Simulation summary

Q: What does PBE0@PBE give for MgZnSe2 (space group P3m1) (+0.8% biaxial strain in the (0001) plane)?
A: The computed bandgap energy is 3.33 eV.

Task: estimate the DFT (PBEsol) result for MoCrGe₂S₂ (space group P2/m) (-1.5% biaxial strain in the (001) plane).
Answer: a-axis length 5.953 Å, lattice parameter b 2.777 Å, unit cell dimension c 6.184 Å, crystal density 5.862 g/cm^3, mean nearest-neighbor separation 2.353 Å and shortest S–neighbor distance in the first coordination shell 2.225 Å

Task: estimate the DFT (PBE) result for YbNi₂SiGe (space group I4mm).
Answer: a-axis length 4.028 Å, unit cell dimension c 9.725 Å, crystal density 8.233 g/cm^3, mean nearest-neighbor separation 2.466 Å, shortest Si–neighbor distance in the first coordination shell 2.286 Å and maximum first-shell bond length around silicon 2.524 Å

Task: estimate the rVV10 result for a nanosheet of palladium tantalum niobium telluride (PdTaNbTe₆).
Answer: work function 4.63 eV

Q: What does DFT (r2SCAN) give for Nb2O5 (space group P2/m) (remark: doubtful)?
A: The conduction-band effective mass is 0.68 m_e.
Measurements on Nb2O5 (α) find an electron mass of 4 m_e (oxygen-deficient, n-type, Seebeck effect).

Task: estimate the rev-vdW-DF2 result for AlB₃N₄ (space group Pm) (+1% uniaxial strain along [100]).
Answer: computed E_g^dir 3.613 eV

Task: estimate the DFT (r2SCAN) result for barium tantalum zirconium oxide (Ba₂TaZrO₆) (space group P4/mmm) (at 7.5 GPa).
Answer: volume per atom 13.8 Å3/atom

Q: What does DFT (PBEsol) give for WRe intermetallic (space group Cmmm) (+2% biaxial strain in the (100) plane) (remark: doubtful: differences from other cells or methods may come from unequal k-meshes, smearings or other settings; without LO-TO splitting)?
A: The ω_max(Γ) is 191 cm-1.

Q: What does DFT (PBEsol) give for Ga₂AlAs₂Sb (space group P3m1)?
A: The Voigt–Reuss–Hill shear modulus is 35.40 GPa, the VRH Young's modulus is 89.34 GPa, the single-crystal elastic constant C11 is 114.9 GPa, the single-crystal elastic constant C12 is 40.96 GPa, the single-crystal elastic constant C13 is 31.31 GPa and the single-crystal elastic constant C33 is 125.9 GPa.

Task: estimate the DFT (PBE) result for ordered Sc₀.₈In₀.₂N (space group R-3m) (+1.6% biaxial strain in the (0001) plane).
Answer: strain along the (0001) plane normal -0.734 %

Task: estimate the revTPSS result for NbAl₂ intermetallic (space group Fm-3m).
Answer: volume per atom 19.8 Å3/atom

Task: estimate the DFT (PBE) result for a nanosheet of ordered GaTe₀.₅Se₀.₅ (remark: without LO-TO splitting).
Answer: ω_max(Γ) 284 cm-1